Simulation summary

Li<sub>3</sub>Ni<sub>2</sub>O<sub>6</sub>Sb in #12 by HISS -> computed energy gap 5.58 eV
CaHgBr2 in R-3m by HSE12s+SOC -> computed energy gap 3.45 eV
BiS<sub>4</sub>Sb in #8 by HSE06+D3 -> computed energy gap 1.72 eV
GeKNO in #29, (100) face, 8.6 Å film by r2SCAN+rVV10 -> computed energy gap 2.69 eV
SiTiZr in #139 by HSE12s -> computed energy gap 0.00 eV
CaGa<sub>2</sub>La<sub>2</sub>Ni<sub>4</sub> in #12 by r2SCAN+SOC -> computed energy gap 0.00 eV
La<sub>4</sub>Mg<sub>3</sub>Y in #123 by DFT-PBEsol -> computed energy gap 0.00 eV
AlMgNi<sub>2</sub> in #123 by PBEsol+DMFT -> computed energy gap 0.00 eV
Ti5NbRu6 in Immm, (001) surface, 6.5 Å film by hybrid DFT (HSE06) -> computed energy gap 0.00 eV
Al<sub>5</sub>Co<sub>4</sub>Ni in #123 by DFT (r2SCAN) -> computed energy gap 0.00 eV
ScAu2Zn2Ga in P-3m1 by HISS -> computed energy gap 0.00 eV
orthorhombic PdTi martensite, (100) face, 13.6 Å film by TASK -> computed energy gap 0.00 eV
Co<sub>4</sub>IrNi<sub>3</sub> in #156, (11-20) face, 5.1 Å film by HSE12s -> computed energy gap 0.00 eV
TiPt3Se8 in P2/m by rev-vdW-DF2 -> computed energy gap 0.00 eV
GaMn<sub>2</sub>Mo in #123 by PBEsol+DMFT -> computed energy gap 0.00 eV
AuInSn in #216, (110) face, 4.7 Å film by SCAN+rVV10 -> computed energy gap 0.00 eV